DFT results

Compound & Case & Method & Nuclear quadrupole coupling constant (NQCC) of gallium-69 [MHz] & Electric field gradient asymmetry parameter & Site spin magnetisation (Voronoi-cell integration) [electrons] & Ns↑ − Ns↓ in the atom's PAW sphere [electrons] & Local p-channel spin population (PAW-sphere projection) [electrons] & d-orbital spin population in the atom's PAW sphere [electrons] \\
\hline
GaN & Sc_Ga–N_i center, charge +2, spin 1/2, about Cs symmetry, nucleus: Ga with 4 N at 1.89 to 2.04 Å, 2.04 Å from the atom with the most spin, mean of 2 alike & hybrid DFT (HSE06) & 68.7 & 0.10 & 0.034 & 0.002 & 0.028 & 0.009 \\